With HSE, we obtain for the Li-S pair (Li<sub>i</sub>–S<sub>O</sub>) in m-HfO<sub>2</sub> (remark: some electrons of S_O–Li_i(0) may be the host's own; a level of S_O–Li_i may be missing) a pairing energy (positive means attraction) for S<sub>O</sub><sup>×</sup> + Li<sub>i</sub><sup>×</sup> → (S<sub>O</sub>-Li<sub>i</sub>)<sup>×</sup> of 0.28 eV.